First-principles data

HgZn2Se3 (P42/mnm) | r²SCAN | density 6.03 g/cm³ | energy above competing phases 58 meV/atom | cohesive energy 2.43 eV/atom
yttrium copper oxide (YCu₂O₄) (C2/c) | r2SCAN+U | density 6.11 g/cm³ | energy above competing phases -43 meV/atom
intermetallic HfNb₅Mo₆ (P-3m1) | r²SCAN | density 9.98 g/cm³ | cohesive energy 6.11 eV/atom | states at Fermi level 0.719 per eV per atom
MoSiN₄ (P-6m2) | r²SCAN | density 5.75 g/cm³ | energy above competing phases 568 meV/atom | cohesive energy 5.09 eV/atom
orthorhombic TaLaO₄ | r²SCAN | density 7.76 g/cm³ | cohesive energy 7.39 eV/atom
terbium niobium oxide (TbNbO₄) (C2/c) | r²SCAN | density 7.04 g/cm³ | energy above competing phases -120 meV/atom
Al₂Mg₃B₈O (R-3m) | r²SCAN | density 3.03 g/cm³ | energy above competing phases 26 meV/atom | cohesive energy 5.17 eV/atom | states at Fermi level 0.05 per eV per atom
magnesium molybdenum nitride (MgMo₂N₃) (P6₃/mmc) | r²SCAN | density 7.24 g/cm³ | energy above competing phases 52 meV/atom | states at Fermi level 0.20 per eV per atom
Co₂BC (Amm2) | r²SCAN | density 7.51 g/cm³ | energy above competing phases 374 meV/atom | cohesive energy 5.58 eV/atom | states at Fermi level 0.30 per eV per atom
indium niobium sulfide (InNb₆S₈) (P-3) | r²SCAN | density 5.61 g/cm³ | energy above competing phases -1 meV/atom | cohesive energy 5.51 eV/atom | states at Fermi level 0.19 per eV per atom
(PH₄)Cl·3HF (P1) | r2SCAN+rVV10 | density 1.65 g/cm³ | energy above competing phases 21 meV/atom | cohesive energy 2.97 eV/atom
Cd₂SeS (Pna2₁) | r2SCAN+rVV10 | density 5.23 g/cm³ | energy above competing phases 2 meV/atom | cohesive energy 2.86 eV/atom
bismuth titanium oxide (Bi₂TiO₅) (Pnma) | r²SCAN | density 7.44 g/cm³ | energy above competing phases 20 meV/atom | cohesive energy 4.99 eV/atom
rhenium silicide (Re₅Si₃) (I4/mcm) | r²SCAN | density 15.59 g/cm³ | energy above competing phases 168 meV/atom | cohesive energy 6.57 eV/atom | states at Fermi level 0.62 per eV per atom; vs measured: Re5Si3 (phase not stated): density 15.44 g/cm³ (X-ray)
hafnium titanium oxide (Hf₇TiO₁₆) (P-42m) | r²SCAN | density 9.82 g/cm³ | cohesive energy 7.64 eV/atom
Cu₂SiTe₃ (Cc) | r2SCAN+rVV10 | density 5.82 g/cm³ | energy above competing phases 21 meV/atom | cohesive energy 3.52 eV/atom; vs measured: Cu2SiTe3 (cubic or tetragonal): density 5.47 g/cm³ (300 K)
Cs3CuSiTe4 (P21/c) | r²SCAN | density 4.31 g/cm³ | energy above competing phases 78 meV/atom | cohesive energy 2.94 eV/atom
intermetallic Y₂Cu₉Zn₈ (R-3m) | r²SCAN | density 7.79 g/cm³ | energy above competing phases 7 meV/atom | cohesive energy 3.14 eV/atom | states at Fermi level 0.40 per eV per atom
scandium tungsten carbide (ScW₂C₃) (P6₃/mmc) | r²SCAN | density 11.48 g/cm³ | energy above competing phases 14 meV/atom | cohesive energy 7.50 eV/atom | states at Fermi level 0.38 per eV per atom
thallium platinum selenide (Tl₂PtSe₂) (Pbam) | r2SCAN+rVV10 | density 9.80 g/cm³ | energy above competing phases 11 meV/atom | cohesive energy 3.66 eV/atom
SnTiZrPbO₆ (R3m) | r²SCAN | density 6.84 g/cm³ | energy above competing phases 102 meV/atom | cohesive energy 5.93 eV/atom
Os₁₂GeSi₁₁ (P3) | r²SCAN | density 13.58 g/cm³ | energy above competing phases 18 meV/atom | cohesive energy 6.69 eV/atom
Sr₂RuPbC₂₄H₂₄Cl₈ (P-1) | r2SCAN+rVV10 | density 2.61 g/cm³ | energy above competing phases 78 meV/atom | cohesive energy 4.88 eV/atom
BiSb₂Te₃ (P-3m1) | r2SCAN+rVV10 | density 6.95 g/cm³ | energy above competing phases 7 meV/atom | cohesive energy 2.77 eV/atom | states at Fermi level 0.01 per eV per atom
intermetallic TaNiIr (Pnma) | r²SCAN | density 16.71 g/cm³ | energy above competing phases 34 meV/atom | cohesive energy 7.09 eV/atom | states at Fermi level 0.52 per eV per atom
Mg15Ti2O14NF4 (P-3m1) | r²SCAN | density 3.65 g/cm³ | energy above competing phases 28 meV/atom | cohesive energy 5.33 eV/atom | states at Fermi level 0.04 per eV per atom
monoclinic MoO₂ | GGA-PBEsol | density 6.53 g/cm³ | energy above competing phases -50 meV/atom | states at Fermi level 0.18 per eV per atom; vs measured: density 6.47 g/cm³ (distorted rutile)
magnesium titanium fluoride (MgTiF₆) (R-3) | r²SCAN | density 2.94 g/cm³ | energy above competing phases -62 meV/atom | cohesive energy 5.21 eV/atom
MgTe5 (C2) | r2SCAN+rVV10 | density 5.64 g/cm³ | cohesive energy 2.65 eV/atom
Ga₃In₂O₆N (R3m) | r²SCAN | density 6.59 g/cm³ | energy above competing phases 17 meV/atom | cohesive energy 4.66 eV/atom
hafnium molybdenum carbide (HfMoC₂) (R-3m) | r²SCAN | density 10.99 g/cm³ | energy above competing phases 110 meV/atom | cohesive energy 7.35 eV/atom | states at Fermi level 0.30 per eV per atom
CuNb3O8 (P-1) | r²SCAN | density 4.72 g/cm³ | energy above competing phases 17 meV/atom | cohesive energy 6.40 eV/atom